Simulation summary

formula, system, theory, remark, "ε_⊥^S (static, E ⊥ c)", "static dielectric constant parallel to c at constant strain, ε_∥^S"
wurtzite ZnO doped with Li on 8.33% of cation sites and charge-compensated by vacancies on 4.17% of the O sites, "stress-free, one quasi-random Zn44Li4O46 cell", r2SCAN+rVV10, not checked against measurements, 8.32, 9.19
wurtzite AlN with La on 8.33% of the cation sites, "stress-free, one quasi-random Al44La4N48 cell", DFT (PBEsol), -, 10.04, 12.11
wz-Al0.67Sc0.33N with a cation-site B concentration of 8.33%, "(0001) film at +3% biaxial strain, one quasi-random Al28Sc16B4N48 cell", DFT (PBEsol), not checked against measurements, 11.22, 21.66
wurtzite GaN with 16.7% Zn and 16.7% Si on the cation sublattice, "stress-free, one quasi-random Ga32Zn8Si8N48 cell", DFT (PBEsol), not checked against measurements, 10.56, 11.59
wurtzite AlN with 16.7% Mg and 8.33% Ta on the cation sublattice, "(0001) film at +2% biaxial strain, one quasi-random Al36Mg8Ta4N48 cell", DFT-LDA, not checked against measurements, 9.18, 11.85
wz-AlN with a cation-site Y concentration of 8.33%, "(0001) film at -2% biaxial strain, one quasi-random Al44Y4N48 cell", DFT (PBEsol), not checked against measurements, 8.74, 10.42
wz-AlN with a cation-site B concentration of 8.33%, "(0001) film at +1% biaxial strain, one quasi-random Al44B4N48 cell", r2SCAN meta-GGA, not checked against measurements, 8.44, 9.78
wurtzite Al0.67Sc0.33N with Gd on 12.5% of the cation sites, "stress-free, one quasi-random Al26Sc16Gd6N48 cell", r2SCAN+rVV10, -, 10.59, 14.91
wurtzite GaN with 4.17% Ca and 4.17% Hf on the cation sublattice, "stress-free, one quasi-random Ga44Ca2Hf2N48 cell", HSE06 hybrid DFT, not checked against measurements, 9.57, 10.96
wz-GaN with a cation-site B concentration of 8.33%, "stress-free, one quasi-random Ga44B4N48 cell", r2SCAN+rVV10, not checked against measurements, 9.74, 10.92
GaN in the wurtzite structure with 4.17% of its cations and 4.17% of its nitrogen atoms removed to form compensating vacancies, "stress-free, Ga46N46 cell", HSE06 hybrid DFT, -, 9.15, 12.01
wurtzite AlN with 8.33% Be and 8.33% Sn on the cation sublattice, "stress-free, one quasi-random Al40Be4Sn4N48 cell", DFT-LDA, -, 8.87, 10.70
wurtzite AlN with 8.33% Ca and 8.33% Zr on the cation sublattice, "(0001) film at +2% biaxial strain, one quasi-random Al40Ca4Zr4N48 cell", DFT-LDA, not checked against measurements, 9.69, 12.69
"wurtzite-phase AlN in which 12.5% of the cations are replaced by magnesium and 12.5% by hafnium, with every second basal cation layer left undoped", "stress-free, Al36Mg6Hf6N48 cell", DFT-LDA, -, 9.12, 10.90
Ge-doped wurtzite Al0.75Sc0.25N with Ge on 12.5% of cation sites and charge-compensating vacancies on 4.17% of cation sites, "stress-free, one quasi-random Al28Sc12Ge6N48 cell", HSE06 hybrid DFT, -, 9.31, 14.68
wurtzite AlN with 16.7% Zn and 16.7% Zr on the cation sublattice, "(0001) film at 0% biaxial strain, one quasi-random Al32Zn8Zr8N48 cell", DFT-LDA, not checked against measurements, 10.47, 14.53
wurtzite GaN with Mg on 12.5% of the cation sites and Ti on 12.5% of the cation sites, "stress-free, one quasi-random Ga36Mg6Ti6N48 cell", DFT (PBEsol), not checked against measurements, 11.21, 13.15
wurtzite GaN with Zr on 6.25% of the cation sites and compensating vacancies on 2.08% of the cation sites, "stress-free, one quasi-random Ga44Zr3N48 cell", HSE06 hybrid DFT, not checked against measurements, 9.86, 11.24
scandium-doped wurtzite GaN (41.7% of cation sites) with dopants filling consecutive basal planes in turn, "stress-free, Ga28Sc20N48 cell", r2SCAN meta-GGA, not checked against measurements, 11.24, 12.16
wz-Ga0.75Sc0.25N with a cation-site Gd concentration of 12.5%, "stress-free, one quasi-random Ga30Sc12Gd6N48 cell", DFT-LDA, not checked against measurements, 11.61, 15.66
wz-ZnO with a cation-site Sr concentration of 8.33%, "stress-free, one quasi-random Zn44Sr4O48 cell", HSE06 hybrid DFT, not checked against measurements, 8.36, 9.43
wurtzite AlN doped with Mg on 18.8% of cation sites and charge-compensated by vacancies on 6.25% of the N sites, "stress-free, one quasi-random Al39Mg9N45 cell", HSE06 hybrid DFT, -, 7.84, 9.68
wz-ZnO with a cation-site Cd concentration of 16.7%, "stress-free, one quasi-random Zn40Cd8O48 cell", r2SCAN meta-GGA, not checked against measurements, 9.41, 10.32
wz-GaN with a cation-site Y concentration of 16.7%, "(0001) film at +2% biaxial strain, one quasi-random Ga40Y8N48 cell", DFT-LDA, not checked against measurements, 11.40, 13.72